Ru(0001) with adsorbed RuH₂(PF₃)₃; optB88-vdW//rev-vdW-DF2 (remark: the same calculation in rev-vdW-DF2 missed its lab check; some starts fell apart, so it may be short-lived); E_form using solid Ru and HF, PH₃ and H₂ gases as references: -8.81 eV
BHOC(CH₃)(CHC(CH₃)(O))/Mo(321); r²SCAN+rVV10//rev-vdW-DF2 (remark: the same calculation in rev-vdW-DF2 missed its lab check); formation energy (gas-phase reference states: BH₃, H₂O, CH₄, H₂): 0.44 eV